Simulation summary

With HSE06 on r2SCAN geometries, we obtain for an O atom (bonded to 1 In, 1 Ga and 1 Zn; 2.79 Å from the defect) at an O vacancy holding two H (charge +2; as one H on metal and a hydroxyl; the missing O was bonded to 3 In and 1 Zn; nearest metals Zn at 1.7 Å, In at 2.2 Å, In at 2.3 Å, In at 2.5 Å and Zn at 3.0 Å) in non-crystalline InGaZnO4 (remark: such values missed their lab check; a learned potential made the glass) a NQCC C_Q for ¹⁷O of 3.98 MHz.

With r2SCAN meta-GGA, we obtain for Sb on Si's site in α-quartz SiO2 (P3221) (net spin 1 μB at charge 0 and 0 μB at charge -1, in a metastable form at charge 0) a generalised configuration coordinate offset ΔQ between the 0 and -1 charge states of 4.01 amu^½ Å and a ΔR_max between charge states 0 and -1 of 0.26 Å.

With transition-state theory on ωB97M-V//r2SCAN+rVV10, we obtain for dichlorobis(cyclopentadienyl)hafnium adsorbed on a full inhibitor layer of butanethiol (bound by BuSH + OH* → C4H9S* + H2O; 3.3 per nm²) on amorphous HfO2 with 6.7 OH per nm² (1.19 nm² cell) (remark: not checked against measurements; one patch of a glass that a learned potential made; with estimated vibrations) an activation energy of non-dissociative desorption at 250 °C (Arrhenius) of 0.85 eV, a 150 °C rate constant for desorption as the intact molecule, as log10(k/s⁻¹) of 7.4, a 250 °C rate constant for desorption as the intact molecule, as log10(k/s⁻¹) of 9.4 and a 350 °C rate constant for desorption as the intact molecule, as log10(k/s⁻¹) of 10.7.